{"compound": "C8H8N18O8", "space_group": "P-1", "method": "r2SCAN+rVV10 shifted to the HSE06 gap", "RI at 589 nm (vibration direction 40° from b)": 1.45, "n (λ = 589 nm, E at 35° to a)": 2.05, "index of refraction at 589 nm for light polarized 19° from the c-axis": 2.18}
{"compound": "NpAuRbTe3", "space_group": "Cmcm", "method": "r2SCAN+rVV10", "net spin moment [Bohr magnetons per atom]": 0.0}
{"compound": "HgSe", "space_group": "Pm-3n", "method": "r2SCAN+rVV10", "remark": "elastically unstable", "calculated density [g/cm³]": 6.41, "observed": "HgSe (zincblende, F-43m): density = 8.24 g/cm³"}
{"compound": "Au4Al2Sn", "space_group": "R-3m", "method": "DFT (r2SCAN)", "mean Bader basin volume V_Bader of Au [Å3]": 24.7, "mean Bader basin volume V_Bader of Al [Å3]": 6.5, "mean Bader basin volume V_Bader of Sn [Å3]": 22.8}